DFT results

Formula, Space group, Method, Result
BaBi₂O₆, P3̄1m, DFT-r2SCAN, mass density 6.86 g/cm^3; decomposition energy ΔEd (compound minus competing phases) -9 meV/atom; cohesive energy (E_coh) 4.10 eV per atom
Mn₃Ni₉Ga₄, P4/mmm, DFT-r2SCAN, mass density 8.58 g/cm^3; decomposition energy ΔEd (compound minus competing phases) 7 meV/atom; cohesive energy (E_coh) 4.29 eV per atom; DOS at the Fermi level 0.37 per eV per atom